First-principles data

Task: estimate the HSE06 on r2SCAN geometries result for an O atom (bonded to 2 In and 2 Zn; to 2 In and 1 Ga without the defect; 3.05 Å from the defect) at interstitial H (charge -1; as a hydroxyl; nearest metals Ga at 2.3 Å, Zn at 2.4 Å, Zn at 2.7 Å, In at 2.8 Å and Ga at 2.8 Å) in amorphous indium gallium zinc oxide with an atomic ratio of In:Ga:Zn = 1:3:2 (remark: such values missed their lab check; a learned potential made the glass; metals trap two of the electrons, and in HSE06 such forms are almost never as stable as charge +1; includes a lasting rearrangement of the glass; the sign means little, as η is near 1).
Answer: electric quadrupole coupling constant C_Q of the O-17 nucleus 3.89 MHz